| Crystal | System | Functional | Remark | Result |
|---|---|---|---|---|
| Mo((CH3)3CN) adsorbed on Mo(110) precovered with 10.7 O per nm² | 1.12 nm² cell | rev-vdW-DF2 | the layer rearranges into a higher form than its reference, and a lower one may exist; the layer has a lower arrangement that the search missed | Bader charge on the adsorbate (net) 0.03 e; adsorbate-induced work function change -1.02 eV; wavenumber of the stiffest harmonic adsorbate mode 3062 cm⁻¹ |
| SiFI2 adsorbed on Si-terminated hexagonal MoSi2(10-11) | - | rev-vdW-DF2 | an adsorbate has partly split | Bader charge on the adsorbate (net) -0.39 e; adsorption-induced work function change at a coverage of one adsorbate per 1.07 nm² 0.17 eV; wavenumber of the stiffest harmonic adsorbate mode 746 cm⁻¹ |
| HBr on rutile TiO2(110) with a fluorinated surface of 5.2 terminal and 5.2 bridging F per nm² | coverage 0.87 per nm², intact | r2SCAN+rVV10 | the surface is metastable, as it has a lower form | Bader charge on the adsorbate (net, positive for electron loss) 0.02 e; ΔE_vac on adsorption 0.13 eV |
| CH3CH2CHC(ads) on RuAl(100) with Al termination | - | rev-vdW-DF2 | - | Bader charge on the adsorbate (net) -1.47 e; adsorption-induced work function change at a coverage of one adsorbate per 1.07 nm² -0.01 eV; wavenumber of the stiffest harmonic adsorbate mode 3007 cm⁻¹ |